First-principles data

[HSE] Cd2MgSSe2(010) surface [Cmc2_1], thickness t = 7.3 Å: VBM depth below vacuum = 6.54 eV
[GGA-PBEsol] YLi3As2(10-10) surface [P-3m1], thickness t = 10.9 Å: VBM depth below vacuum = 3.83 eV
[mBEEF] PbClI(100) surface [P4/nmm], thickness t = 7.1 Å: VBM depth below vacuum = 6.90 eV
[r²SCAN] FeCaGe2O6(001) surface [C2/c], thickness t = 10.4 Å: VBM depth below vacuum = 3.34 eV
[HSE] antifluorite dicalcium stannide(110) surface, thickness t = 10.6 Å: VBM depth below vacuum = 3.70 eV
[r2SCAN+D3(BJ)-ATM] calcium zinc oxysulfide(11-20) surface [P6_3mc], thickness t = 5.6 Å: VBM depth below vacuum = 5.35 eV
[GGA-PBEsol] Al3InPAs3(11-20) surface [R3m], thickness t = 8.1 Å: VBM depth below vacuum = 5.39 eV
[r2SCAN+rVV10] inverse perovskite Ba3GeO(100) surface [Pnma], thickness t = 11.3 Å: VBM depth below vacuum = 1.87 eV